Computed values

Compound, Symmetry, System, Functional, Remark, Result
"fluorinated wurtzite ZnO(10-10), with 11.9 F per nm²", -, "ligand transfer F* + TiCl4 → Cl* + TiFCl3, which hands Cl to a top Zn atom (originally bonded to 4 F and 1 O; already with 1 Cl in place of as many F), 1.34 nm² cell", rev-vdW-DF2//r2SCAN+rVV10, "r2SCAN+rVV10 missed its lab check on barriers; no saddle was found; the barrier from the intact adsorbed state is unknown; the surface is metastable, as it has a lower form", overall barrier including desorption (largest rise from any state to a later one) 0.56 eV
amorphous In-Ga-Zn oxide (In:Ga:Zn = 4:2:3), -, "Zn atom (bonded to 4 O; 3.96 Å from the defect) at an O vacancy holding one H (charge +1; as H on metal; the missing O was bonded to 2 In and 2 Ga; nearest metals Ga at 1.8 Å, Ga at 2.1 Å, In at 2.5 Å, In at 2.5 Å and Zn at 3.2 Å)", r²SCAN, such values missed their lab check; a learned potential made the glass, C_Q (e²qQ/h) of ⁶⁷Zn 21.0 MHz; asymmetry ηQ of the quadrupole coupling tensor 0.55
amorphous InGaZnO4 of low density (4.75 g/cm³), -, "O atom (bonded to 2 In and 1 Ga; to 2 In and 1 Zn without the defect; 2.35 Å from the defect) at an O vacancy holding one H (charge +1; as H on metal; the missing O was bonded to 2 In and 1 Ga; nearest metals Ga at 1.9 Å, In at 2.4 Å, In at 2.9 Å, Zn at 3.3 Å and Zn at 4.0 Å)", HSE06 on r2SCAN geometries, such values missed their lab check; a learned potential made the glass, NQCC C_Q for ¹⁷O 5.99 MHz
VC, Fm-3m, "interstitial H, under 1 bar of H2, if no compound forms", PBEsol on rescaled r2SCAN geometries, "not checked against measurements; run without spin, though r2SCAN would give the crystal moments", log₁₀ solubility of H (H/host atomic ratio) at 100 °C -24.8; log₁₀ solubility of H (H/host atomic ratio) at 400 °C -15.1; log₁₀ solubility of H (H/host atomic ratio) at 800 °C -10.6
Si3N4/Si(001) interface, -, model's 11 Si atoms bonded to two N and two Si in the Si in a stack, PBEsol on HSE06 geometries, atoms' shifts narrowly missed their lab check; one small model of the interface; the frozen core made Si's shifts 12% too large in test molecules, "mean initial-state Si 2p core-level shift (CLS), referenced to the average BE inside the Si 0.81 eV; minimum Si 2p binding-energy shift in the initial-state approximation, referenced to the mean line inside the silicon 0.53 eV; maximum initial-state contribution to the Si 2p binding-energy shift relative to the average line in the Si interior 1.20 eV"
Be12Mo, I4/mmm, r2SCAN structure, LAK + Boltzmann transport with a constant mean free path, not checked against measurements, "Δρ⊥/ρ0 (orbital, averaged over three axes, Bλ = 100 T·nm) 3.0 %; Δρ⊥/ρ0 (orbital, averaged over three axes, Bλ = 1000 T·nm) 72 %; longitudinal orbital MR (three-axis average, field × mean free path = 100 T nm) 1.2 %; longitudinal orbital MR (three-axis average, field × mean free path = 1000 T nm) 16 %"
SiH3SiH2SiH2* decomposition to SiH2SiH2* and SiH3* over the Si-terminated (210) facet of TiSi (lattice parameters ordered b < c < a), -, -, harmonic transition-state theory on RPBE//rev-vdW-DF2, an adsorbate has partly split, log10 of the forward rate coefficient in s⁻¹ at 200 °C 7.1; log10 of the forward rate coefficient in s⁻¹ at 300 °C 8.2; log10 of the forward rate coefficient in s⁻¹ at 400 °C 8.9
"freestanding (100)-oriented film of θ-phase Al2O3 (C2/m, 6 cation layers thick)", -, "indexed on a 11.8 × 2.9 × 5.6 Å cell, 2×1 cell, with 2 × (O replaced by 2 F) on each face per 33 Å² cell", r2SCAN+rVV10, not checked against measurements; the k-mesh can miss a band edge, mean ionization potential (IP) of the top and bottom surfaces 8.96 eV; electron affinity averaged over both surfaces 3.44 eV; calculated band-gap energy (counting any surface states) 5.5 eV
decomposition of chemisorbed or physisorbed CNH2 to surface-bound CNH and H on Al/Sc-terminated Al3Sc(111), -, -, harmonic transition-state theory on RPBE//rev-vdW-DF2, -, "log10 of the forward rate coefficient in s⁻¹ at 200 °C 3.3; log10 of the forward rate coefficient in s⁻¹ at 300 °C 5.1; log10 of the forward rate coefficient in s⁻¹ at 400 °C 6.3; log10(k_rev/s⁻¹) at 300 °C, per site at unit coverages 5.2"
gas-phase dissociation Co(CO)2(NO)(CNMe) → Co(CO)(NO)(CNMe) + CO, -, CNMe: methyl isocyanide, B2GP-PLYP-D3(BJ)//ωB97X-D3(BJ), not checked against measurements, 0 K bond dissociation energy 1.55 eV
"Bi-doped Si3Ge (P-4m2, 6.25% of Ge sites substituted, 7.5×10²⁰ cm⁻³)", -, "ordered alloy, periodic array of neutral dopants, at the undoped r2SCAN lattice, no spin-orbit coupling", TASK on r2SCAN geometries, not checked against measurements, energy shift on doping of the lowest component of the split conduction band minimum -0.255 eV; spectral weight carried by the lowest level arising from the conduction-band-edge splitting 88 %; dopant-induced shift of the second-lowest CBM sublevel 0.312 eV; spectral weight of the first excited sublevel of the split conduction band minimum (CBM) 9 %
XeF2 adsorbed on a bare TiN(100) slab, -, "coverage 0.86 per nm², reacted: split into Xe (on Ti) and 2 × F (on Ti), 2 Xe-F bonds opened", vdW-DF2, -, d_min(F_ads-Ti_surf) 1.85 Å
gas-phase dissociative ionization e⁻ + SiMe3Et → SiMe3 + C2H5⁺ + 2 e⁻, -, -, PBE0-D3(BJ)//ωB97X-D3(BJ), not checked against measurements, thermodynamic threshold (T = 0 K) 11.74 eV
amorphous 5:1:3 indium-gallium-zinc oxide, -, "Zn atom (bonded to 5 O; 3.49 Å from the defect) at interstitial H (charge +1; as a hydroxyl; nearest metals Zn at 2.3 Å, In at 2.6 Å, In at 2.7 Å, In at 2.8 Å and In at 2.9 Å)", r²SCAN, such values missed their lab check; a learned potential made the glass, C_Q (e²qQ/h) of ⁶⁷Zn -10.6 MHz; asymmetry ηQ of the quadrupole coupling tensor 0.74
CHCHCHC* fragmentation step giving CHCHC* + CH* on an Ir(111) slab, -, -, RPBE//rev-vdW-DF2, not checked against measurements, "energy change of the surface reaction, each species adsorbed on its own -0.19 eV"
pseudomorphic Pd overlayer on Ru(0001), -, 2 monolayers, r2SCAN+rVV10, -, "electronic work function (EWF) 5.37 eV; minimum first-layer–substrate Ru distance 2.73 Å; average Bader charge of the first-layer atoms -0.05 e; absolute Hirshfeld spin moment per atom of the top layer 0.00 μB; d-band centre of the outermost atomic layer, referenced to the Fermi energy -1.95 eV"